Computed values

crystal; space group; functional; remark; magnetic moment [Bohr magnetons per atom]
Eu2O2Br; P-3m1; r2SCAN; the magnetic order is undecided; 2.60
RbAu2As4; I4/mmm; r2SCAN+rVV10; -; 0.00
Zr4Ni3Rh; Amm2; r2SCAN; -; 0.00
Pa4VS5; R-3m; r2SCAN; the magnetic order is undecided; 0.04
AgRuF7; C2; r2SCAN; -; 0.00
NaMnSn2S6; P312; PBE; -; 0.00
CeOF2; P63/mmc; r2SCAN; -; 0.00
TiSnSe2S; Pnma; HSE06+D3; -; 0.00
caesium magnesium bromide (CsMgBr3); P63/mmc; HSE06; -; 0.00
CsMgAuSe2; Cmme; r2SCAN; -; 0.00
Mn2CrO6; P1; r2SCAN+U; -; 0.56
HgMnWBr7; C2; r2SCAN+U+rVV10; -; 0.50